Calculated properties

* B1 BaS, +2% strain along the [110] axis, no transverse cell relaxation: PW91 min. optical phonon freq. at Γ (imag. as negative) 126.7 1/cm
* Cd3Zn (Pm-3m): AM05 min. optical phonon freq. at Γ (imag. as negative) 67.39 1/cm
* α-Al2O3 (R-3c), at 10 GPa: rigid-ion Morse (force field) min. optical phonon freq. at Γ (imag. as negative) 279.5 1/cm
* SnGe2O6 (C2/c), +1% biaxial strain in the (001) plane: rigid-ion Morse (force field) min. optical phonon freq. at Γ (imag. as negative) 107.8 1/cm
* monoclinic NbPt₃S₄Se₄ (P2/m): rVV10 min. optical phonon freq. at Γ (imag. as negative) -117.7 1/cm
* NiSi (Pmmn), +1.2% uniaxial strain along [010]: DFT (LDA) min. optical phonon freq. at Γ (imag. as negative) 185.2 1/cm
* monoclinic ordered W₀.₅Mo₀.₅Se₀.₂₅S₁.₇₅ (Cm): PET-OMat-S+D3(BJ) (machine-learned potential) min. optical phonon freq. at Γ (imag. as negative) 25.70 1/cm
* LiYAgP2 (Pmmm): vdW-DF-cx min. optical phonon freq. at Γ (imag. as negative) 71.18 1/cm
* rhombohedral ordered Ga₀.₅Al₀.₅Sb (R3m): PET-MAD-S 1.6+D3(BJ) (machine-learned potential) min. optical phonon freq. at Γ (imag. as negative) 43.87 1/cm
* Si2GeSn (P-4m2), +1% biaxial strain in the (001) plane: DFT (LDA) min. optical phonon freq. at Γ (imag. as negative) 73.51 1/cm
* fluorite-type PtSn₂ (Fm-3m), (001) plane strained biaxially by -0.8%: PET-OMat-S (machine-learned potential) min. optical phonon freq. at Γ (imag. as negative) 116.3 1/cm
* orthorhombic ordered GaP₀.₂₅As₀.₇₅ (Amm2), (001) plane strained biaxially by +1.5%: GFN1-xTB (tight binding) min. optical phonon freq. at Γ (imag. as negative) 52.09 1/cm
* orthorhombic AgCu₄NiSn₂ (Amm2): MACE-MPA-0 (machine-learned potential) min. optical phonon freq. at Γ (imag. as negative) 61.35 1/cm
* tetragonal CoZrP₂ (P4/nmm), [001] axis strained uniaxially by +2%: DFT-PBE min. optical phonon freq. at Γ (imag. as negative) 95.31 1/cm
* h-BN-type MgO: DFT-PBEsol min. optical phonon freq. at Γ (imag. as negative) 290.5 1/cm, mean high-frequency relative permittivity 2.997, static refractive index n(0) averaged over directions 1.731, refractive index difference ne − no 0.003 [experiment: MgO (Fm-3m): electronic permittivity = 3.01, refractive index = 1.74 (at 589 nm)]
* wurtzite GaN, (0001) plane strained biaxially by +1.5%: DFT-PBE min. optical phonon freq. at Γ (imag. as negative) 137.4 1/cm, mean high-frequency relative permittivity 6.163, static refractive index n(0) averaged over directions 2.483 [experiment: unstrained GaN (P63mc): electronic permittivity = 5.35, refractive index = 2.29 (300 K, infrared)]